Computed values

r2SCAN+rVV10 run on Pd(111) surface carrying 5.1 adsorbed bromine atoms per nm², with no termination before adsorption, cell area 0.79 nm² (remark: its electronic state is in doubt; r2SCAN+rVV10's magnetism here may be an artefact) finished: mean Bader charge before the modification (surface Pd bonded to 1 Br of the added atoms) = -0.04 e, mean Bader charge after the modification (surface Pd bonded to 1 Br of the added atoms) = 0.08 e, mean length of the intact back bonds to Pd before the modification (surface Pd bonded to 1 Br of the added atoms) = 2.754 Å, mean length of the intact back bonds to Pd after the modification (surface Pd bonded to 1 Br of the added atoms) = 2.751 Å
r2SCAN+rVV10 run on initially adsorbate-free CoSi₂(111) with an outermost Si-Co-Si trilayer, bearing 16.4 adsorbed S atoms per nm², cell area 1.10 nm² (remark: a rebuilt layer, which a real surface needn't reach) finished: mean Bader charge before the modification (lifted surface Si bonded to 4 S of the added atoms) = 0.41 e, mean Bader charge after the modification (lifted surface Si bonded to 4 S of the added atoms) = 2.70 e
r2SCAN+rVV10 run on hydroxylated α-Al2O3(1-102), with 4.1 terminal OH and 4.1 bridging OH per nm², after adsorbing 1.6 HF per nm², cell area 1.22 nm² (remark: the starting surface has a lower form) finished: mean Bader charge before the modification (surface O bonded to 1 H of the added atoms) = -1.40 e, mean Bader charge after the modification (surface O bonded to 1 H of the added atoms) = -1.36 e
r2SCAN+rVV10 run on initially bare rutile SnO2(110), after replacing 7.0 O per nm² by 2 F each, 1.29 nm² cell (remark: a rebuilt layer, which a real surface needn't reach; sensitive to the slab's thickness) finished: mean Bader charge before the modification (lifted surface Sn bonded to 6 F of the added atoms) = 2.57 e, mean Bader charge after the modification (lifted surface Sn bonded to 6 F of the added atoms) = 2.79 e
r2SCAN+rVV10 run on a rearranged form of bare monoclinic ZrO2(001), after replacing 5.6 O per nm² by 2 Cl each, 1.07 nm² cell (remark: a rebuilt layer, which a real surface needn't reach) finished: mean Bader charge before the modification (lifted surface Zr bonded to 6 Cl of the added atoms) = 2.61 e, mean Bader charge after the modification (lifted surface Zr bonded to 6 Cl of the added atoms) = 2.47 e, mean length of the intact back bonds to O before the modification (lifted surface Zr bonded to 6 Cl of the added atoms) = 2.022 Å, mean length of the intact back bonds to O after the modification (lifted surface Zr bonded to 6 Cl of the added atoms) = 2.027 Å
r2SCAN+rVV10 run on hexagonal 4H-SiC(112̄0), initially bare, with O adsorbed at 22.4 per nm², cell area 1.07 nm² (remark: a lower structure may exist; a rebuilt layer, which a real surface needn't reach) finished: mean Bader charge before the modification (surface C bonded to 2 O of the added atoms) = -2.77 e, mean Bader charge after the modification (surface C bonded to 2 O of the added atoms) = 1.60 e
r2SCAN+rVV10 run on initially bare anatase TiO2(001), after replacing 10.9 O per nm² by S, 1.28 nm² cell (remark: a rebuilt layer, which a real surface needn't reach; the starting surface has a lower form) finished: mean Bader charge before the modification (surface Ti bonded to 2 S of the added atoms) = 2.32 e, mean Bader charge after the modification (surface Ti bonded to 2 S of the added atoms) = 2.12 e, mean length of the intact back bonds to O before the modification (surface Ti bonded to 2 S of the added atoms) = 1.939 Å, mean length of the intact back bonds to O after the modification (surface Ti bonded to 2 S of the added atoms) = 1.937 Å
r2SCAN+rVV10 run on Rh(111) surface carrying 12.1 adsorbed sulfur atoms per nm², with no termination before adsorption, cell area 0.75 nm² (remark: a rebuilt layer, which a real surface needn't reach; r2SCAN+rVV10's magnetism here may be an artefact) finished: mean Bader charge before the modification (surface Rh bonded to 1 S of the added atoms) = 0.00 e, mean Bader charge after the modification (surface Rh bonded to 1 S of the added atoms) = 0.06 e, mean length of the intact back bonds to Rh before the modification (surface Rh bonded to 1 S of the added atoms) = 2.670 Å, mean length of the intact back bonds to Rh after the modification (surface Rh bonded to 1 S of the added atoms) = 2.724 Å
r2SCAN+rVV10 run on SrTiO₃(001) (tetragonal, TiO₂-terminated), bare before adsorption of 9.9 HCl per nm², cell area 1.21 nm² (remark: a rebuilt layer, which a real surface needn't reach) finished: mean Bader charge before the modification (surface Ti bonded to 1 Cl of the added atoms) = 2.29 e, mean Bader charge after the modification (surface Ti bonded to 1 Cl of the added atoms) = 2.31 e, mean length of the intact back bonds to O before the modification (surface Ti bonded to 1 Cl of the added atoms) = 1.929 Å, mean length of the intact back bonds to O after the modification (surface Ti bonded to 1 Cl of the added atoms) = 1.973 Å
r2SCAN+rVV10 run on initially bare α-MoO3(010), after replacing 7.0 O per nm² by S, cell area 1.29 nm² (remark: the slab may be too thin) finished: mean Bader charge before the modification (surface Mo bonded to 1 S of the added atoms) = 2.80 e, mean Bader charge after the modification (surface Mo bonded to 1 S of the added atoms) = 2.47 e, mean length of the intact back bonds to O before the modification (surface Mo bonded to 1 S of the added atoms) = 1.952 Å, mean length of the intact back bonds to O after the modification (surface Mo bonded to 1 S of the added atoms) = 1.948 Å
r2SCAN+rVV10 run on initially bare NiSi(010), in the setting Pnma, whose b is the shortest axis, after adsorbing 14.2 S per nm², 1.13 nm² cell (remark: a rebuilt layer, which a real surface needn't reach; the starting surface has a lower form) finished: mean Bader charge before the modification (lifted surface Si bonded to 4 S of the added atoms) = 0.29 e, mean Bader charge after the modification (lifted surface Si bonded to 4 S of the added atoms) = 2.73 e
r2SCAN+rVV10 run on diamond(100)-(2×1), with one H on each dimer atom, after adsorbing 1.0 O per nm², cell area 1.01 nm² (remark: a rebuilt layer, which a real surface needn't reach) finished: mean Bader charge before the modification (surface C bonded to 1 O of the added atoms) = 0.01 e, mean Bader charge after the modification (surface C bonded to 1 O of the added atoms) = 0.52 e, mean length of the intact back bonds to C before the modification (surface C bonded to 1 O of the added atoms) = 1.538 Å, mean length of the intact back bonds to C after the modification (surface C bonded to 1 O of the added atoms) = 1.532 Å
r2SCAN+rVV10 run on OH/H-terminated AlN(101̄0) (OH on every top Al, H on every top N) with 4.3 OH nm⁻² exchanged for Br, cell area 0.93 nm² (remark: the starting surface has a lower form) finished: mean Bader charge before the modification (surface Al bonded to 1 Br of the added atoms) = 2.52 e, mean Bader charge after the modification (surface Al bonded to 1 Br of the added atoms) = 2.48 e, mean length of the intact back bonds to N before the modification (surface Al bonded to 1 Br of the added atoms) = 1.893 Å, mean length of the intact back bonds to N after the modification (surface Al bonded to 1 Br of the added atoms) = 1.888 Å
r2SCAN+rVV10 run on Au(100) surface carrying 17.8 adsorbed sulfur atoms per nm², with no termination before adsorption, cell area 1.34 nm² (remark: a rebuilt layer, which a real surface needn't reach) finished: mean Bader charge before the modification (surface Au bonded to 1 S of the added atoms) = 0.01 e, mean Bader charge after the modification (surface Au bonded to 1 S of the added atoms) = 0.08 e, mean length of the intact back bonds to Au before the modification (surface Au bonded to 1 S of the added atoms) = 2.900 Å, mean length of the intact back bonds to Au after the modification (surface Au bonded to 1 S of the added atoms) = 2.919 Å
r2SCAN+rVV10 run on Si(111)-F surface with 6.9 nm⁻² of additional adsorbed F on top of one F per top Si atom, cell area 1.15 nm² (remark: a rebuilt layer, which a real surface needn't reach) finished: mean Bader charge before the modification (surface Si bonded to 1 F of the added atoms) = 0.29 e, mean Bader charge after the modification (surface Si bonded to 1 F of the added atoms) = 0.98 e, mean length of the intact back bonds to Si before the modification (surface Si bonded to 1 F of the added atoms) = 2.347 Å, mean length of the intact back bonds to Si after the modification (surface Si bonded to 1 F of the added atoms) = 2.358 Å
r2SCAN+rVV10 run on initially bare hexagonal La₂O₃(0001) after adsorption of 3.3 HBr per nm², cell area 1.20 nm² (remark: a rebuilt layer, which a real surface needn't reach) finished: mean Bader charge before the modification (surface La bonded to 1 Br of the added atoms) = 2.09 e, mean Bader charge after the modification (surface La bonded to 1 Br of the added atoms) = 2.10 e, mean length of the intact back bonds to O before the modification (surface La bonded to 1 Br of the added atoms) = 2.545 Å, mean length of the intact back bonds to O after the modification (surface La bonded to 1 Br of the added atoms) = 2.483 Å
r2SCAN+rVV10 run on O-substituted NbN(100) (1.3 N per nm² replaced, starting from the bare surface), cell area 0.78 nm² (remark: a rebuilt layer, which a real surface needn't reach) finished: mean Bader charge before the modification (surface Nb bonded to 1 O of the added atoms) = 1.81 e, mean Bader charge after the modification (surface Nb bonded to 1 O of the added atoms) = 2.38 e, mean length of the intact back bonds to N before the modification (surface Nb bonded to 1 O of the added atoms) = 2.222 Å, mean length of the intact back bonds to N after the modification (surface Nb bonded to 1 O of the added atoms) = 2.204 Å